We ran optB88-vdW on the (001) face of orthorhombic GaAl2PAs2 in Immm, orthorhombic (22.7 Å thick film) (remark: doubtful: it includes the strain energy of another functional's geometry) and found that its surface energy is 0.8 J m⁻².

We ran SCAN on the (100) face of monoclinic B5P2AsSb2 in C2, monoclinic (3.8 Å thick film) (remark: doubtful: it includes the strain energy of another functional's geometry) and found that its surface energy is 1.6 J m⁻².

We ran r²SCAN+SOC on the (110) face of tetragonal Ca2Mg3La in P4/mmm, tetragonal (11.0 Å thick film) and found that its surface energy is 0.7 J m⁻².

We ran vdW-DF3-opt1 on the (101) surface of Ti3Cu2Ga in P4/mmm (10.8 Å film) (remark: doubtful: it includes the strain energy of another functional's geometry) and found that its surface energy is 2.2 J m⁻².

We ran MACE-MPA-0 (machine-learned potential) on the (110) face of tetragonal Ti5RuFe4 in P4/mmm, tetragonal (4.2 Å thick film) and found that its surface energy is 2.2 J m⁻².

When the (001) face of monoclinic Pt8PdCu2 in C2/m, monoclinic (11.8 Å thick film) is calculated with EAM (force field), the surface energy is 2.6 J m⁻².

We ran DFT-HSE06 on the (100) face of tetragonal Y8Ti in I4/mmm, tetragonal (10.4 Å thick film) (remark: doubtful: it includes the strain energy of another functional's geometry) and found that its surface energy is 1.1 J m⁻².

When the (0001) surface of Ti3W4 in R-3m (12.7 Å film) is calculated with DFT (LDA) (remark: doubtful: it includes the strain energy of another functional's geometry), the surface energy is 3.4 J m⁻².